With r²SCAN, we obtain for Rb₂AlHF₄ (#123) a shortest Al–F bond length of 1.80 angstrom, a shortest Al–H bond length of 1.81 angstrom and a shortest Rb–F bond length of 2.89 angstrom.